DFT results

ZnSe2 (zinc diselenide) (space group P-3m1) by LDA (VWN) (remark: doubtful: it includes the strain energy of another functional's geometry) => E − E_pyrite 190.2 meV per atom
MnS2 (manganese disulfide) (space group R-3m) by r2SCAN (remark: doubtful: it includes the strain energy of another functional's geometry) => E − E_pyrite -225.9 meV per atom
RhSe2 (rhodium diselenide) (space group P-3m1) by PET-OMAD-S (machine-learned potential) (remark: doubtful: it includes the strain energy of another functional's geometry) => E − E_pyrite 71.58 meV per atom